Formula, Case, Method, Remark, Result
α-cristobalite SiO2(101) with 4.9 single silanols per nm², "etch step (*O)3SiF + HF(g) → (*O)2SiF2 + *OH (HF breaking the Si-O back bond; biaxially strained by +4%), 1.76 nm² cell", HSE06-D3(BJ)//r²SCAN+rVV10, r2SCAN+rVV10 missed its lab check on barriers; a higher saddle may lie on the way, activation barrier relative to the adsorbed reactants 1.67 eV; ETS (relative to separated reactants) 0.94 eV; ΔE‡_rev 1.17 eV
H-terminated Ge(110) (one H per surface Ge atom), "etch step (*Ge)(*GeH)GeBr2 + HBr(g) → (*Ge)GeBr3 + *GeH2 (HBr breaking the Ge-Ge chain bond; once the site has reacted with 1 HBr), in-plane cell area of 1.36 nm²", HSE06-D3(BJ)//r²SCAN+rVV10, r2SCAN+rVV10 missed its lab check on barriers; other bonds change too, activation barrier relative to the adsorbed reactants 1.44 eV; ETS (relative to separated reactants) 1.15 eV; ΔE‡_rev 1.01 eV; ΔE‡_overall (maximum of Ej − Ei with state j after state i) 1.44 eV
"Si(111), with one Cl on each top Si atom", "etch step (*Si)3SiCl + H2O(g) → (*Si)3Si(OH) + HCl(g) (H2O replacing Cl), 1.15 nm² cell", HSE06-D3(BJ)//r²SCAN+rVV10 with a ωB97M-V cluster correction, r2SCAN+rVV10 missed its lab check on barriers, "activation barrier relative to the adsorbed reactants 1.18 eV; ETS (relative to separated reactants) 1.08 eV; reverse barrier from the adsorbed products 1.17 eV; overall activation energy (maximum energy rise from any state to any later state, desorption included) 1.18 eV"